Crystal & Space group & Method & N(E) within ~0.4 eV of E_F [states/eV per atom] \\
\hline
Ni4AgAl5 & P4/mmm & BLYP & 0.348 \\